Computed values

## InGaZnO₄ [P2/m], tungsten-lithium pair (W_In–Li_Zn), ordered cations, ground-state configuration in each charge state
r2SCAN meta-GGA results
remark: the supercell may bias an open shell's anisotropy; not checked against measurements
lowest principal value of the elastic dipole (positive if it expands the crystal) (charge 0): -6.8 eV
middle principal value of the elastic dipole (positive if it expands the crystal) (charge 0): -5.4 eV
highest principal value of the elastic dipole (positive if it expands the crystal) (charge 0): -3.7 eV

## 3C-SiC [F4̄3m], phosphorus-oxygen pair (P_Si–O_C), energetically preferred configuration in each charge state
HSE06 hybrid DFT results
remark: the pair may not be bound; not checked against measurements
lowest principal value of the elastic dipole (positive if it expands the crystal) (charge +2, Fermi level at the valence band top): -7.8 eV
middle principal value of the elastic dipole (positive if it expands the crystal) (charge +2, Fermi level at the valence band top): -7.8 eV
highest principal value of the elastic dipole (positive if it expands the crystal) (charge +2, Fermi level at the valence band top): 13.2 eV

## HfO₂ [Pca2₁], fluorine-aluminum pair (F_O–Al_Hf), energetically preferred configuration in each charge state
DD-r2SCAN results
remark: not checked against measurements
lowest principal value of the elastic dipole (positive if it expands the crystal) (charge -2, Fermi level at the valence band top): -10.4 eV
middle principal value of the elastic dipole (positive if it expands the crystal) (charge -2, Fermi level at the valence band top): -3.9 eV
highest principal value of the elastic dipole (positive if it expands the crystal) (charge -2, Fermi level at the valence band top): 4.3 eV

## α-Al₂O₃ [R3̄c], substitutional sodium impurity at the aluminum site (Na_Al), energetically preferred configuration in each charge state
HSEsol results
remark: the supercell may bias an open shell's anisotropy; not checked against measurements
lowest principal value of the elastic dipole (positive if it expands the crystal) (charge 0): 12.2 eV
middle principal value of the elastic dipole (positive if it expands the crystal) (charge 0): 16.4 eV
highest principal value of the elastic dipole (positive if it expands the crystal) (charge 0): 17.1 eV